DFT results

According to PBEsol, θ-CuAl$_2$ (101)[010] STGB containing Ru substituted for Al (1.08 at/nm² of solute) (remark: not checked against measurements; a lower structure of the clean boundary exists) has an E$_{seg}$ at the most stable site vs. the same site type in bulk CuAl$_2$ (negative if bound) of -0.56 eV.